Calculations on an N atom (in F5H5HfN3W; bonded to 3 H and Hf; donating an H bond to F, donating an H bond to N) of the adsorbed product of the step Hf-N-H* + WF6 → Hf-N-WF5* + HF (earlier: HfCl4 binds at N-H and loses Cl as HCl, then NH3 replaces the grafted group's Cl with NH2, releasing HCl (three times)) on β-Si3N4(0001) with 6.0 NH2 and 6.0 NH per nm² (coverage 0.67 per nm²) with PBEsol ΔSCF on r²SCAN+rVV10 geometries (remark: not checked against measurements; the product may have lower forms) yield a core-level N 1s binding-energy shift (relative to N bonded to 3 H in gaseous NH3) of -1.69 eV.